Simulation summary

DFT-PBEsol gives NbMo in #65 (biaxial ε∥ = -3%, (001) plane) (remark: doubtful: differences from other cells or methods may come from unequal k-meshes, smearings or other settings; without LO-TO splitting) a highest optical phonon frequency at Γ of 257 1/cm.
PBE+SOC gives RhAl in Pm-3m (on the lattice of NiAl) (remark: without LO-TO splitting) a highest optical phonon frequency at Γ of 348 1/cm.